First-principles data

Formula & Space group & Case & Theory & Au–S nearest-neighbour bond length for charge +1 [Å] \\
\hline
galena (lead sulphide) & Fm-3m & Au_{i} & DD-RSH-CAM & 2.32 \\